compound & space group & theory & formation energy per atom [eV atom⁻¹] \\
\hline
Y$_3$SbS$_6$ & Cmc2$_1$, No. 36 & r2SCAN meta-GGA & -1.81 \\
cubic strontium manganite & - & r2SCAN+U & -2.51 \\
Ba$_4$Sn$_9$Bi$_3$ & P6$_3$/mmc, No. 194 & r2SCAN meta-GGA & -0.51 \\
Y(CO3)F & P-62m & r2SCAN meta-GGA & -2.87 \\
Zr$_2$FeGa$_3$ & Cm, No. 8 & r2SCAN meta-GGA & -0.49 \\
HfZr$_2$Pd$_4$Sb$_4$ & I$\bar{4}$2m, No. 121 & r2SCAN meta-GGA & -0.81 \\
Ca$_3$Co$_2$Cu$_2$P$_4$ & P$\bar{3}$m1, No. 164 & r2SCAN meta-GGA & -0.86 \\
Cs2BaZn3F12 & R-3m & r2SCAN meta-GGA & -2.72 \\